At the r2SCAN molecular dynamics level, the recoil ejection of Cl from the surface of Si(100)(2×1) with H–Si–Si–H dimers after replacement of H by Cl to a coverage of 0.8 × 10¹⁴ atoms/cm² (outermost Cl coordinated to 1 Si of the surface, kicked straight out along the normal, lateral cell area 1.18 nm², 0 K) (remark: not checked against measurements) shows an est. post-escape outward K.E. of Cl (recoil energy 5.013 eV) of 0.13 eV and an est. post-escape outward K.E. of Cl (recoil energy 6.093 eV) of 1.44 eV.